We ran PBEsol on tetragonal Ga2Al3As3Sb2 [I-4m2, tetragonal] and found that its V/N is 25.3 A^3/atom.